Computed values

PBE+D3(BJ) gives W3MoS2Se6 (P3m1, #156) (under uniaxial strain of -1% in the [1-100] direction) a volume of 19.1 Å³ per atom.
DFT-PBE gives Zr2CSi (Pmmn, #59) a volume of 16.2 Å³ per atom.
DFT-PBE predicts that Cd2AsBr (R-3m, #166) has a volume of 26.0 Å³ per atom.
PET-OMAD-S (machine-learned potential) predicts that GaB2P3 (I-4m2) has a volume of 14.0 Å³ per atom.